Computed values

Cd6PbS3Te4 (R3m); r²SCAN; volume 32.0 Å³/atom
Sn<sub>3</sub>TeSe<sub>5</sub> (#146); r2SCAN+D3(BJ); electron effective mass m* 0.30 mₑ
Ti4CoCu8Al3 (P4/mmm), +0.8% biaxial strain in the (001) plane; GGA-PBEsol; DOS within ~0.4 eV of E<sub>F</sub> 0.760 states/eV per atom; spin polarization near the Fermi level -8.20 %; largest local spin magnetic moment μ<sub>spin</sub> 1.277 Bohr magnetons; elastic strain energy 0.410 meV/atom; average in-plane stress (σ<sub>xx</sub> + σ<sub>yy</sub>)/2 (tensile > 0) 0.745 GPa
TiPt3Al5 (Imm2), +3% uniaxial strain along [100]; r²SCAN; calculated electronic band gap 0.00 eV